[PBEsol] Ru self-diffusion along the (11-22)[1-100] STGB in hcp Ru (remark: the same calculation in r2SCAN missed its lab check): migration barrier of the Ru vacancy (along [1-100]) = 1.94 eV, migration barrier of the Ru vacancy (along [11-2-3]) = 1.11 eV, migration barrier of the Ru self-interstitial (along [1-100]) = 1.92 eV, migration barrier of the Ru self-interstitial (along [11-2-3]) = 0.35 eV